DFT results

LDA run on TaS2, sheet finished: density of states within about 0.2 eV of the Fermi energy = 0.745 states/eV per atom
PBEsol run on Mo3W2HfN6 [P-3m1], external pressure of 6 GPa finished: volumetric strain = -1.585 %
SCAN run on Ru2CeSi2 [I4/mmm] finished: density of states within about 0.2 eV of the Fermi energy = 0.798 states/eV per atom, degree of spin polarisation around E_F = 37.90 %, maximum site-projected spin moment = 0.723 Bohr magnetons
PBE run on Ru2CaSrO6 [I-42m], +1.5% isotropic strain within the (100) plane finished: density of states within about 0.2 eV of the Fermi energy = 0.419 states/eV per atom, degree of spin polarisation around E_F = -52.94 %, maximum site-projected spin moment = 1.374 Bohr magnetons, total energy per atom referenced to zero strain = 4.118 meV/atom, mean in-plane stress σ_∥ (positive = tensile) = 3.874 GPa
PBEsol run on HfEuO2S [P4/mmm] finished: net spin moment = 1.40 μ_B/atom
PBEsol run on GeSiN2O [P21], +1% uniaxial strain parallel to [010] finished: a-axis length = 5.380 angstrom, lattice parameter b = 5.051 angstrom, lattice parameter c = 5.399 angstrom, ρ = 3.667 g/cm^3, average nearest-neighbor distance ⟨d_NN⟩ = 1.709 angstrom, shortest O nearest-neighbour distance = 1.644 angstrom
HSE06 run on ZrHfPb2O6 [Pmm2] finished: calculated bandgap = 3.20 eV
PBE run on V2Sn3O8, two-dimensional structure finished: a-axis length = 6.682 angstrom, lattice parameter b = 9.939 angstrom, average nearest-neighbor distance ⟨d_NN⟩ = 1.823 angstrom, thickness between the outermost atoms = 4.928 angstrom, shortest O nearest-neighbour distance = 1.712 angstrom, first-shell O bond distance (max.) = 1.762 angstrom